According to DFT (LDA), MgMn2Zn3Se6 (P-62m) has a magnetic moment of 0.8 μ_B/atom.